Calculated properties

Formula & Case & Method & Remark & ΔE_rxn (separated reactants → adsorbed products) [eV] \\
\hline
amorphous Al2O3 with 7.2×10¹⁴ OH/cm² & reaction [C2H3O2]* + AlMe3 → Me* + [C2H3O2]AlMe2* (AlMe3 = trimethylaluminium) at a full inhibitor layer of acetic acid (bound by AcOH + OH* → C2H3O2* + H2O; 5.4 per nm²), 1.11 nm² cell & optB88-vdW//r2SCAN+rVV10 & not checked against measurements; one patch of a glass that a learned potential made; the reference layer relaxed to a lower form; the slab has a lower form & 0.27 \\